Calculated properties

trigonal potassium chromium oxide (K$_2$CrO$_2$) (P$\bar{3}$m1, #164); PBEsol+DMFT; max. long-lived d moment (PM state): 2.973 μ_B; largest equal-time local magnetic moment of any d shell: 3.100 μ_B
Pt2PdSn (P4/mmm); PBEsol+DMFT; max. long-lived d moment (PM state): 0.020 μ_B; largest equal-time local magnetic moment of any d shell: 0.727 μ_B; m*/m$_{band}$: 1.014
rhombohedral Sr-Pt-Co compound Sr$_2$PtCo$_3$ (R$\bar{3}$m, #166); PBEsol+DMFT; max. long-lived d moment (PM state): 1.170 μ_B; largest equal-time local magnetic moment of any d shell: 1.667 μ_B; m*/m$_{band}$: 3.879
tetragonal Ta-Mn-Fe-Ru compound Ta$_2$MnFeRu$_4$ (I4/mmm, #139); PBEsol+DMFT; max. long-lived d moment (PM state): 3.630 μ_B; largest equal-time local magnetic moment of any d shell: 3.795 μ_B
cubic scandium iron oxide (Sc$_3$FeO) (Pm$\bar{3}$m, #221); PBEsol+DMFT; max. long-lived d moment (PM state): 1.821 μ_B; largest equal-time local magnetic moment of any d shell: 2.384 μ_B; m*/m$_{band}$: 3.398
cubic Fe-Ir compound FeIr$_7$ (Fm$\bar{3}$m, #225); PBEsol+DMFT (remark: not the ground state); max. long-lived d moment (PM state): 1.616 μ_B; largest equal-time local magnetic moment of any d shell: 2.344 μ_B; m*/m$_{band}$: 1.567
tetragonal Rh-Pt compound Rh$_3$Pt (I4/mmm, #139); PBEsol+DMFT; max. long-lived d moment (PM state): 0.157 μ_B; largest equal-time local magnetic moment of any d shell: 1.318 μ_B; m*/m$_{band}$: 1.201
orthorhombic tantalum vanadium selenide (TaV$_5$Se$_4$) (Cmmm, #65); PBEsol+DMFT; max. long-lived d moment (PM state): 0.281 μ_B; largest equal-time local magnetic moment of any d shell: 1.889 μ_B; m*/m$_{band}$: 1.298
VS2 (R-3m), +1.6% biaxial strain in the (0001) plane; PBEsol+DMFT; max. long-lived d moment (PM state): 0.423 μ_B; largest equal-time local magnetic moment of any d shell: 1.828 μ_B; m*/m$_{band}$: 1.434
MgVN2 (R-3m); PBEsol+DMFT; max. long-lived d moment (PM state): 0.356 μ_B; largest equal-time local magnetic moment of any d shell: 1.657 μ_B; m*/m$_{band}$: 1.427
tetragonal Ti-W compound TiW$_3$ (P4/mmm, #123); PBEsol+DMFT; max. long-lived d moment (PM state): 0.109 μ_B; largest equal-time local magnetic moment of any d shell: 1.591 μ_B; m*/m$_{band}$: 1.040
orthorhombic V-Cu-Ag compound V$_3$CuAg (Cmcm, #63); PBEsol+DMFT; max. long-lived d moment (PM state): 0.309 μ_B; largest equal-time local magnetic moment of any d shell: 1.980 μ_B; m*/m$_{band}$: 1.302
tetragonal Ni-Sn compound Ni$_8$Sn (I4/mmm, #139), -1.5% (001) biaxial strain; PBEsol+DMFT; max. long-lived d moment (PM state): 0.228 μ_B; largest equal-time local magnetic moment of any d shell: 1.021 μ_B; m*/m$_{band}$: 1.978
Co2B (I4/mcm), at 8 GPa; PBEsol+DMFT; max. long-lived d moment (PM state): 0.430 μ_B; largest equal-time local magnetic moment of any d shell: 1.481 μ_B; m*/m$_{band}$: 1.733
cubic ordered Ti$_{0.5}$Hf$_{0.5}$Cr$_2$ (F$\bar{4}$3m, #216); PBEsol+DMFT; max. long-lived d moment (PM state): 0.141 μ_B; largest equal-time local magnetic moment of any d shell: 2.014 μ_B; m*/m$_{band}$: 1.227
TaFeIrZn (F-43m); PBEsol+DMFT; max. long-lived d moment (PM state): 0.185 μ_B; largest equal-time local magnetic moment of any d shell: 1.706 μ_B; m*/m$_{band}$: 1.428
tetragonal Rh-Pt compound RhPt$_3$ (P4/mmm, #123); PBEsol+DMFT; max. long-lived d moment (PM state): 0.255 μ_B; largest equal-time local magnetic moment of any d shell: 1.289 μ_B; m*/m$_{band}$: 1.111
hexagonal Ni-Pb compound Ni$_3$Pb (P6$_3$/mmc, #194); PBEsol+DMFT; max. long-lived d moment (PM state): 0.107 μ_B; largest equal-time local magnetic moment of any d shell: 0.988 μ_B; m*/m$_{band}$: 1.628
Hf2TiAl (P4/mmm); PBEsol+DMFT; max. long-lived d moment (PM state): 0.226 μ_B; largest equal-time local magnetic moment of any d shell: 1.639 μ_B; m*/m$_{band}$: 1.110
FeIr3Rh (Cm); PBEsol+DMFT (remark: not the ground state); max. long-lived d moment (PM state): 1.912 μ_B; largest equal-time local magnetic moment of any d shell: 2.466 μ_B; m*/m$_{band}$: 2.529
loellingite iron diarsenide; PBEsol+DMFT; max. long-lived d moment (PM state): 0.304 μ_B; largest equal-time local magnetic moment of any d shell: 1.651 μ_B
hexagonal MoP$_2$ (molybdenum diphosphide) (P$\bar{6}$m2, #187); PBEsol+DMFT; max. long-lived d moment (PM state): 0.000 μ_B; largest equal-time local magnetic moment of any d shell: 1.723 μ_B
TiO2-II (Pbcn), +5.4% shear strain between [001] and [100]; PBEsol+DMFT; max. long-lived d moment (PM state): 0.024 μ_B; largest equal-time local magnetic moment of any d shell: 1.157 μ_B
orthorhombic manganese aluminum fluoride (MnAlF$_5$) (Immm, #71), +2.4% biaxial strain parallel to (100), zero out-of-plane strain; PBEsol+DMFT; max. long-lived d moment (PM state): 4.935 μ_B; largest equal-time local magnetic moment of any d shell: 4.941 μ_B